First-principles data

formula	case	method	remark	result
Si dangling bond (backed by two Si and one O) with added NH2 near the interface of HfO2/SiO2 on Si(001)	depth 0.6 Å in the Si, upper (001) face against SiO2, interface 1	r2SCAN	one site in one model; the site was built around H, so may be tight; a lower structure may be missing; not checked against measurements	passivation reaction energy (negative if exothermic) exchanging atoms with N2 molecules and H2 molecules (Fermi level at mid-gap of Si) -2.49 eV; passivation energy with NH3, releasing 1/2 H2 (negative if exothermic, Fermi level at Si midgap) -1.50 eV
an O vacancy with added NH near the interface of Si4O5N2 on Si(001)	0.3 Å into the amorphous Si4O5N2 from interface 1	HSE06	one site in one model; not checked against measurements	passivation reaction energy (negative if exothermic) exchanging atoms with N2 molecules and H2 molecules (Fermi level at mid-gap of Si) -2.13 eV; passivation reaction energy (negative if exothermic) from NH3, releasing H2 (Fermi level at mid-gap of Si) -1.02 eV